Computed values

According to r2SCAN, LiMnO4 (Cmcm) has a second-order elastic constant C11 of 99.5 GPa, a second-order elastic constant C12 of 22.3 GPa, a second-order elastic constant C13 of 19.8 GPa, a second-order elastic constant C22 of 63.5 GPa, a second-order elastic constant C23 of 13.9 GPa and a second-order elastic constant C33 of 39.8 GPa. At the r2SCAN level, hexagonal HfTaCAs (P6_3mc) shows an avg. Bader charge (Hf) of 1.79 e, an avg. Bader charge (Ta) of 1.64 e, an avg. Bader charge (C) of -2.11 e and an avg. Bader charge (As) of -1.32 e. According to r2SCAN+rVV10, Rb2Np2ZrS6 (C2/m) has a modulus of the Np atomic spin moment with SO coupling of 3.44 μB and a total ms (with SOC) of 7.74 μB per formula unit. According to r2SCAN+U, BaMgTiF7 (P21/c) has a ratio of bulk modulus to shear modulus of 2.09, a compressional wave velocity of 4.84 km/s, a S-wave velocity VS of 2.62 km/s, an average sound velocity of 2.92 km/s, a ΘD of 367 K and a κL,min of 1.0 W/(m·K). At the r2SCAN level, tetragonal Y2TiIr3Si4 (P-4m2) shows an interband imaginary permittivity ε″ at 3 eV of 11 and an interband imaginary permittivity ε″ at 5 eV of 7.7. At the r2SCAN level, ScTiPd4Al2 (P4/mmm) shows a real part of the dielectric function at 633 nm of -2.3 and an imaginary part of the dielectric function at 633 nm of 13. At the r2SCAN level, the Mössbauer signal from 237Np nuclei in tetragonal NpCoBeP2 (I-4m2) shows a Np isomer shift relative to NpAl2 of 14 mm/s. At the r2SCAN level, orthorhombic Mn2CoSb (Imm2) shows a volume per atom of 15.2 Å³ per atom. At the r2SCAN+U level, orthorhombic Cr2GeO4F2 (Pnma) shows a ratio of bulk modulus to shear modulus of 1.66, a compressional wave velocity of 6.88 km/s, a S-wave velocity VS of 3.98 km/s, an average sound velocity of 4.41 km/s, a ΘD of 591 K and a κL,min of 1.7 W/(m·K). At the r2SCAN level, monoclinic La8AuSn2 (C2/m) shows an unscreened plasma frequency of 1.95 eV, a root-mean-square Fermi velocity of 2.17 ×10⁵ m/s, a figure of merit ρ0λ of 30.2 ×10⁻¹⁶ Ω m², an ωp,min of 1.54 eV, a largest intraband plasma frequency of 2.19 eV and a figure of merit ρλ along the optimal transport axis of 25.0 ×10⁻¹⁶ Ω m². At the HSE06 level, trigonal KCaHoBr6 (P-31c) (remark: 4f levels left out) shows a calculated band gap of 5.80 eV. According to r2SCAN, orthorhombic Y7Ru2Te2 (Imm2) has a saturation magnetic polarisation Js of 0.066 T and a spin polarization at EF of -17 %. At the r2SCAN level, orthorhombic Li6Eu5Sn9 (Cmcm) shows an avg. Bader charge (Li) of 0.85 e, an avg. Bader charge (Eu) of 1.25 e and an avg. Bader charge (Sn) of -1.26 e. At the r2SCAN level, orthorhombic Pt5Cu6Zn (Immm) shows an interband imaginary permittivity ε″ at 0.5 eV of 86, an interband imaginary permittivity ε″ at 0.75 eV of 39, an interband imaginary permittivity ε″ at 1 eV of 34, an interband imaginary permittivity ε″ at 1.25 eV of 29, an interband imaginary permittivity ε″ at 1.5 eV of 26 and an interband imaginary permittivity ε″ at 2 eV of 21. According to r2SCAN, orthorhombic Y2Rh5B4 (Fmmm) has an Y 4d projected DOS at the Fermi level (states/eV per Y atom) of 0.67, a Rh 4d projected DOS at the Fermi level (states/eV per Rh atom) of 0.26 and a B 2p projected DOS at the Fermi level (states/eV per B atom) of 0.17. At the r2SCAN level, orthorhombic RbSr2IrO5 (Immm) shows an electron effective mass along a of 30 m_0. At the r2SCAN+U level, orthorhombic cobalt(IV) oxide (CoO2) (Pnnm) shows an EFG Vzz (Co) of -2.02 ×10²¹ V/m², a ηQ(Co) of 0.89, a magnitude of CQ(Co) of 20.5 MHz, a Co NQR frequency ν_NQR (highest line) of 4.03 MHz, an EFG Vzz (O) of 2.76 ×10²¹ V/m² and a ηQ(O) of 0.13. According to r2SCAN+U, triclinic AmV2(P2O7)2 (P-1) has a shortest P–O distance of 1.50 Å, a shortest V–O distance of 1.95 Å and a shortest Am–O distance of 2.45 Å. At the r2SCAN level, BaBi7Ti6O24 (P1) shows a spin splitting between the valence band edges of 0.07 eV and an energy separation between the spin-up and spin-down conduction band minima of 2.44 eV. According to r2SCAN, rhombohedral BiZn2SbO6 (R3) has a bulk modulus B0 of 114 GPa. At the r2SCAN shifted to the HSE06 gap level, orthorhombic SrBiF5 (Pbcm) shows a threshold energy for direct absorption of 1 per micrometer of 7.02 eV, a calculated absorption edge offset above Eg of 0.14 eV, a threshold energy for direct absorption of 10 per micrometer of 7.22 eV, a direct contribution to the absorption coefficient at 589 nm of 0.00 per μm and a limiting efficiency of a 0.5-micrometre-thick solar cell based on the direct absorption spectrum of 0.0 %. At the r2SCAN level, tetragonal Mg2Rh4AlGe (P4/mmm) shows a perceptual lightness L* of 77, an a* value of 0.00, a b* value of 2 and a chroma C* of 2. At the r2SCAN level, Ba2IrH5 (I4mm) shows an energy above the convex hull of 1 meV atom⁻¹, an E_coh of 3.53 eV per atom, a D_calc of 5.98 g/cm³ and a formation enthalpy with spin-orbit coupling of -0.668 eV per atom. According to r2SCAN+U, triclinic La5MnOs3O16 (P-1) has a second-order elastic constant C11 of 231 GPa, a second-order elastic constant C12 of 112 GPa, a second-order elastic constant C13 of 121 GPa, a second-order elastic constant C22 of 234 GPa, a second-order elastic constant C23 of 118 GPa and a second-order elastic constant C33 of 200 GPa.